Simulation summary

1. LaLuAl$_2$O$_6$ (P4/mmm): PBEsol mean electron effective mass 0.49 electron masses